Calculated properties

| Formula | Space group | Case | Method | Remark | Result |
|---|---|---|---|---|---|
| periclase (MgO) | - | Ti incorporated on the Mg sublattice neighboring Al incorporated on the Mg sublattice, charge +1, spin 1, about C2v symmetry, nucleus: O with 1 Al at 1.96 Å and 5 Mg at 2.10 to 2.25 Å, 4.59 Å from the atom with the most spin, mean of 2 alike | PBEsol on HSE06 geometries | - | isotropic hyperfine interaction with the oxygen-17 nucleus -2.87 MHz; electron–nuclear dipolar coupling constant T for ¹⁷O (A∥ = A_iso + 2T) -0.13 MHz; ¹⁷O NQCC -1.53 MHz; N↑ − N↓ in the atom's Voronoi cell 0.002 electrons |
| β-Ga2O3 | C2/m | Zn incorporated on the Ga sublattice neighboring Fe incorporated on the Ga sublattice, charge -1, spin 5/2, on the Ga site with 4 O at a mean 1.84 Å and the Ga site with 6 O at a mean 2.00 Å, about C1 symmetry, nucleus: O with 1 Fe at 1.88 Å, 1 Ga at 1.89 Å and 1 Zn at 1.93 Å, 1.88 Å from the atom with the most spin | r2SCAN on HSE06 geometries | in a test radical the isotropic part was over 25% off the all-electron value | isotropic hyperfine interaction with the oxygen-17 nucleus -16.5 MHz; electron–nuclear dipolar coupling constant T for ¹⁷O (A∥ = A_iso + 2T) -2.42 MHz |
| baddeleyite (ZrO2) | - | Cr incorporated on the Zr sublattice, charge -2, spin 2, about C1 symmetry, nucleus: O with 3 Zr at 2.06 to 2.15 Å, 3.32 Å from the atom with the most spin | DD-PBE0 on HSE06 geometries | - | isotropic hyperfine interaction with the oxygen-17 nucleus -1.15 MHz; electron–nuclear dipolar coupling constant T for ¹⁷O (A∥ = A_iso + 2T) -0.52 MHz; ¹⁷O NQCC -0.62 MHz; N↑ − N↓ in the atom's Voronoi cell 0.014 electrons |
| monoclinic HfO2 | P21/c | Ba on Hf's site next to W on Hf's site, charge -2, spin 1, about C1 symmetry, nucleus: O with 1 W at 1.97 Å, 1 Hf at 2.01 Å and 1 Ba at 2.56 Å, 1.97 Å from the atom with the most spin | PBEsol on HSE06 geometries | - | isotropic hyperfine interaction with the oxygen-17 nucleus 1.97 MHz; electron–nuclear dipolar coupling constant T for ¹⁷O (A∥ = A_iso + 2T) -2.67 MHz; ¹⁷O NQCC -2.70 MHz; N↑ − N↓ in the atom's Voronoi cell 0.074 electrons |
| tetragonal HfSiO4 | I4_1/amd | vanadium incorporated on the Hf sublattice, charge -1, spin 1, about Cs symmetry, nucleus: O with 1 Si at 1.62 Å, 1 V at 2.10 Å and 1 Hf at 2.22 Å, 2.1 Å from the atom with the most spin, mean of 2 alike | PBEsol on HSE06 geometries | - | isotropic hyperfine interaction with the oxygen-17 nucleus 4.77 MHz; electron–nuclear dipolar coupling constant T for ¹⁷O (A∥ = A_iso + 2T) -1.11 MHz; N↑ − N↓ in the atom's Voronoi cell 0.012 electrons |
| HfZrO4 | Pc | F on O's site next to La on Hf's site, polar orthorhombic phase, Hf and Zr in alternate (001) planes, charge +1, spin 1/2, on the O site with 1 Hf and 2 Zr at a mean 2.11 Å, about C1 symmetry, nucleus: O with 1 O at 2.07 Å, 1 Hf at 2.10 Å, 1 Zr at 2.11 Å and 1 La at 2.32 Å, with the most spin | DD-PBE0 on HSE06 geometries | a lower, rearranged state exists | isotropic hyperfine interaction with the oxygen-17 nucleus -56.2 MHz; electron–nuclear dipolar coupling constant T for ¹⁷O (A∥ = A_iso + 2T) -83.7 MHz; ¹⁷O NQCC -8.62 MHz; N↑ − N↓ in the atom's Voronoi cell 0.509 electrons |
| cubic Y2O3 | Ia-3 | Ca incorporated on the Y sublattice neighboring Ca incorporated on the Y sublattice, charge -1, spin 1/2, on the Y site with 6 O at a mean 2.28 Å and the Y site with 6 O at a mean 2.28 Å, about C1 symmetry, nucleus: O with 2 Y at 2.29 to 2.32 Å and 2 Ca at 2.49 to 2.63 Å, with the most spin | PBEsol on HSE06 geometries | this charge is never the stable one | isotropic hyperfine interaction with the oxygen-17 nucleus -18.4 MHz; electron–nuclear dipolar coupling constant T for ¹⁷O (A∥ = A_iso + 2T) -79.4 MHz; ¹⁷O NQCC -9.55 MHz; N↑ − N↓ in the atom's Voronoi cell 0.557 electrons |
| alpha-Al2O3 | R-3c | C on O's site next to Si on Al's site, charge +2, spin 1/2, about C1 symmetry, nucleus: O with 3 Al at 1.88 to 2.00 Å and 1 Si at 1.92 Å, 2.75 Å from the atom with the most spin | r2SCAN on HSE06 geometries | in a test radical the isotropic part was over 25% off the all-electron value | isotropic hyperfine interaction with the oxygen-17 nucleus -11.4 MHz; electron–nuclear dipolar coupling constant T for ¹⁷O (A∥ = A_iso + 2T) -3.63 MHz |
| low quartz (SiO2) | - | Sn incorporated on the Si sublattice neighboring Hf incorporated on the Si sublattice, charge +1, spin 1/2, about C1 symmetry, nucleus: O with 1 Si at 1.62 Å and 1 Hf at 1.92 Å, 2.56 Å from the atom with the most spin | r2SCAN on HSE06 geometries | in a test radical the isotropic part was over 25% off the all-electron value | isotropic hyperfine interaction with the oxygen-17 nucleus -18.9 MHz; electron–nuclear dipolar coupling constant T for ¹⁷O (A∥ = A_iso + 2T) -10.8 MHz |
| tetragonal SrTiO3 | I4/mcm | Os on Ti's site, charge +2, spin 1, about C1 symmetry, nucleus: O with 1 Os at 1.93 Å, 1 Ti at 2.06 Å and 2 Sr at 2.74 to 2.77 Å, 1.93 Å from the atom with the most spin | DD-PBE0 on HSE06 geometries | some of the distortion may be the host's own | isotropic hyperfine interaction with the oxygen-17 nucleus -3.60 MHz; electron–nuclear dipolar coupling constant T for ¹⁷O (A∥ = A_iso + 2T) 6.58 MHz; ¹⁷O NQCC -4.57 MHz; N↑ − N↓ in the atom's Voronoi cell 0.163 electrons |
| wurtzite ZnO | P63mc | Cu on Zn's site next to S on O's site, charge 0, spin 1/2, about Cs symmetry, nucleus: O with 1 Cu at 1.91 Å and 3 Zn at 1.96 to 1.98 Å, 1.91 Å from the atom with the most spin, mean of 2 alike | DD-PBE0 on HSE06 geometries | - | isotropic hyperfine interaction with the oxygen-17 nucleus -21.8 MHz; electron–nuclear dipolar coupling constant T for ¹⁷O (A∥ = A_iso + 2T) -12.6 MHz; ¹⁷O NQCC 0.73 MHz; N↑ − N↓ in the atom's Voronoi cell 0.069 electrons |
| hexagonal La2O3 | - | Co incorporated on the La sublattice, charge -2, spin 1, about C1 symmetry, nucleus: O with 1 Co at 1.91 Å and 3 La at 2.39 to 2.43 Å, 1.91 Å from the atom with the most spin, mean of 2 alike | hybrid DFT (HSE06) | - | isotropic hyperfine interaction with the oxygen-17 nucleus -1.63 MHz; electron–nuclear dipolar coupling constant T for ¹⁷O (A∥ = A_iso + 2T) -1.90 MHz; ¹⁷O NQCC -2.24 MHz; asymmetry parameter η 0.52; N↑ − N↓ in the atom's Voronoi cell 0.019 electrons; l = 1 component of the spin population in the atom's PAW sphere 0.012 electrons |
| anatase TiO2 | - | vanadium incorporated on the Ti sublattice, charge -1, spin 1, about C2v symmetry, nucleus: O with 3 Ti at 1.90 to 2.01 Å, 4.28 Å from the atom with the most spin, mean of 2 alike | r2SCAN on HSE06 geometries | in a test radical the isotropic part was over 25% off the all-electron value | isotropic hyperfine interaction with the oxygen-17 nucleus -0.73 MHz; electron–nuclear dipolar coupling constant T for ¹⁷O (A∥ = A_iso + 2T) 0.10 MHz |